Computed values

## orthorhombic GaZnBa [#62]
DFT (PBEsol) results
density of states within about 0.4 eV of the Fermi level: 0.645 states/eV per atom

## tetragonal Ag4Au4Pd [#139], (0 0 1) facet, film thickness 6.0 Å
r2SCAN meta-GGA results
mean distance to the nearest neighbour: 2.835 Å
distance between the film's outermost nuclei: 4.114 Å
shortest distance between two atoms: 2.772 Å

## Ba3NF3 [P21/m], (010) surface, 10.0 Å film
DFT-LDA results
remark: doubtful: it includes the strain energy of another functional's geometry
surface energy: 0.82 J/m²

## spinel magnesium orthogermanate, silicon-for-oxygen substitution (SiO), substitution level 1/32
r2SCAN+rVV10 results
substitution energy: 10.42 eV

## monoclinic CdAg4Ge2S7 [#9], lead-for-germanium substitution (PbGe) (site 2 of 2), substitution level 1/4
DSH+SOC results
remark: doubtful
theoretical widest gap near the Fermi level: 1.622 eV

## monoclinic Nb4Ta2As3P3 [#8], molybdenum-for-niobium substitution (MoNb) (site 1 of 4), substitution level 1/12
r2SCAN+SOC results
density of states within about 0.4 eV of the Fermi level: 0.250 states/eV per atom

## orthorhombic AgCuNi2Co2Al2 [#65]
HSE06 hybrid DFT results
magnetic moment: 0.44 μB per atom

## hexagonal Co6BSi2 [#189], neutral missing silicon atom (VSi), pure-element reservoirs, 27-atom supercell
r2SCAN meta-GGA results
formation energy: 2.08 eV

## hexagonal AgSrSi [#194], germanium-for-silicon substitution (GeSi), substitution level 1/8
r2SCAN+D3(BJ)-ATM results
density of states within about 0.4 eV of the Fermi level: 0.689 states/eV per atom

## 3R-copper indium oxide, beryllium-for-indium substitution (BeIn), substitution level 1/7
DFT (PBEsol) results
remark: doubtful
net spin moment of the cell: 1 μB

## triclinic SnW2S4Se2 [#1]
HSE06 hybrid DFT results
theoretical widest gap near the Fermi level: 0.820 eV
theoretical gap between filled and empty levels: 0.820 eV

## rhombohedral Al3PtLa2 [#166], lead-for-aluminum substitution (PbAl), substitution level 1/12
DFT (PBEsol) results
density of states within about 0.4 eV of the Fermi level: 0.594 states/eV per atom

## Ta9Co2S6 [P-62m]
PBEsol+DMFT results
largest lasting moment of a d shell in the paramagnet: 0.173 μB
largest instantaneous moment of a d shell: 1.456 μB

## tetragonal Au4ZrSc5 [#123], (1 1 0) facet, film thickness 4.7 Å
HISS results
work function: 3.61 eV

## tetragonal zircon BiVO4 [I41/amd]
PET-OMat-S+D3(BJ) (machine-learned potential) results
elastic constant C44: 33.09 GPa
Poisson's ratio (Hill average): 0.366
longitudinal speed of sound in a polycrystal: 5.256 km/s
transverse speed of sound in a polycrystal: 2.417 km/s
elastic Debye temperature: 331.9 K

## rhombohedral Sr2KRbI6 [#146], selenium-for-iodine substitution (SeI) (site 1 of 2), substitution level 1/18
r2SCAN meta-GGA results
net spin moment of the cell: 1 μB
largest spin moment on one atom: 0.755 μB